Q: What does DFT-HSE06 give for Ni₃Sn (space group I4/mmm, tetragonal)?
A: The DOS within ~0.2 eV of EF is 0.359 states/eV per atom and the average band velocity magnitude at EF is 7.001 10⁵ m/s.

Task: estimate the mBEEF result for HfCo₃B (space group Pm3̄m, cubic).
Answer: DOS within ~0.2 eV of EF 0.302 states/eV per atom